Computed values

HSE06 gives Mn3Ir2PdNi6 in Pmm2 a net magnetic moment μ of 1.44 μB/atom. HSE06 predicts that the manganese mercury selenide MnHg₃Se₄ in P-43m, cubic (biaxial ε_∥ = +0.5%, (111) plane) has a net magnetic moment μ of 0.62 μB/atom. PBEsol gives CsCl-type TiCo a net magnetic moment μ of 0.34 μB/atom. HISS gives the Pt-Ni-Cu compound Pt₃Ni₄Cu in I4/mmm, tetragonal (15 GPa) (remark: doubtful) a net magnetic moment μ of 0.51 μB/atom. HSE06+D3(BJ) predicts that VSb₃Te₈ in R-3m, rhombohedral has a net magnetic moment μ of 0.10 μB/atom. revTPSS predicts that Na₂BaMnP₂O₈ in P-3m1, trigonal has a net magnetic moment μ of 0.36 μB/atom. r2SCAN predicts that ErOH in F-43m has a net magnetic moment μ of 1.00 μB/atom. AM05 gives MnAg5Al in P4/mmm a net magnetic moment μ of 0.00 μB/atom. BEEF-vdW gives SmCo2P2 in I4/mmm (-1.6% uniaxial strain along [001]) a net magnetic moment μ of 1.42 μB/atom. vdW-DF2 gives the Co-Pt-Ni-Al compound Co₂Pt₂NiAl in C2/m, monoclinic (FM configuration) a net magnetic moment μ of 0.64 μB/atom. r2SCAN gives the Ca-Gd-Ir-Pt compound CaGdIrPt in Amm2, orthorhombic a net magnetic moment μ of 1.75 μB/atom. PBEsol predicts that the Ti-Co-Zn compound Ti₈CoZn₃ in P4/mmm, tetragonal ([110], [001] shear strain component = +4.5%) has a net magnetic moment μ of 0.02 μB/atom.